Calculated properties

Fe5Ga (space group Cmmm), (100) surface, 3.9 Å film
functional: r2SCAN+SOC
γ<sub>surf</sub>: 2.16 J/m^2

BaGdO<sub>2</sub> (11-20) surface (space group R-3m, #166), 5.3 Å thick
functional: DFT-PBEsol
γ<sub>surf</sub>: 1.16 J/m^2

CoNi2Se4 (space group C2/m), (001) surface, 15.9 Å film
functional: hybrid DFT (HSE06)
remark: doubtful: it includes the strain energy of another functional's geometry
γ<sub>surf</sub>: 0.87 J/m^2

HfTaAg (110) surface (space group P4/nmm, #129), 14.4 Å thick
functional: DFT-PBEsol
γ<sub>surf</sub>: 1.96 J/m^2